trigonal MgLaCu<sub>2</sub>Ga<sub>2</sub> in P-3m1; HSE06; DOS within ~0.2 eV of E<sub>F</sub> 0.470 states/eV per atom
Rh5GaS8 in I-4m2, neutral Rh vacancy (4-fold site), 28-atom cell; HSE06 (remark: doubtful: the run may have ended in a false, metastable or unconverged electronic or spin state); DOS within ~0.4 eV of E<sub>F</sub> 0.236 states/eV per atom
trigonal Hf<sub>2</sub>ZrW<sub>3</sub>N<sub>6</sub> in P3; PBEsol; cell volume per atom 11.4 Å3/atom
A15 V<sub>3</sub>Co, Zn<sub>V</sub> defect, 1 out of 24; SG4; DOS within ~0.4 eV of E<sub>F</sub> 1.005 states/eV per atom
tetragonal dizirconium silicide in I4/mcm, Re<sub>Si</sub> defect, x_Re = 12.5%; SG4; DOS within ~0.4 eV of E<sub>F</sub> 0.770 states/eV per atom
tetragonal Sc<sub>6</sub>RuCo in I4/mmm; MACE-MPA-0 (machine-learned potential); heat of formation -0.22 eV atom⁻¹
cubic neptunia(110) in Fm-3m, film 5.6 angstroms in thickness; MACE-MPA-0 (machine-learned potential); surface energy σ 1.28 J m-2
tetragonal Rb<sub>2</sub>CaCl<sub>2</sub>I<sub>2</sub>(100) in I4/mmm, film 5.3 angstroms in thickness; HSE06; EA 1.53 eV
tetragonal La<sub>2</sub>Rh<sub>2</sub>Pd in P4/mbm; HISS; DOS within ~0.2 eV of E<sub>F</sub> 0.296 states/eV per atom
LaZn4 in Cmcm, (110) surface, 5.3 Å film; HSE06 (remark: doubtful: it includes the strain energy of another functional's geometry); surface energy σ 0.99 J m-2
monoclinic BaZrSiO<sub>5</sub> in C2/c, H<sub>i</sub><sup>×</sup> defect, periodic cell with 32 atoms; TM (remark: doubtful: differences from other cells or methods may come from unequal k-meshes, smearings or other settings); largest atomic spin magnetic moment 0.304 μ_B
AgCu2Zn3 in P4/mmm, neutral Ag-on-Zn antisite (14-fold site), 24-atom cell, from the pure elements; r2SCAN; ΔE<sub>f</sub> 0.58 eV
cotunnite HfO2 in Pnma, (010) surface, 9.9 Å film; HISS+SOC; E<sub>vac</sub> − E<sub>VBM</sub> 9.21 eV
monoclinic Pb<sub>4</sub>SnS<sub>4</sub>Se in C2/m, Sn<sub>i</sub><sup>×</sup> defect, periodic cell with 30 atoms; HSE06; theoretical largest spacing between adjacent energy levels near the Fermi level 0.245 eV; theoretical occupied-unoccupied gap 0.245 eV
rhombohedral Fe<sub>8</sub>Al<sub>3</sub>(10-11) in R-3m, film 10.3 angstroms in thickness; r2SCAN; work function Φ 4.07 eV
Sr6Sn2O in P21/c; PBEsol; lattice parameter a 7.416 Å; lattice parameter b 7.364 Å; c-axis lattice parameter 12.80 Å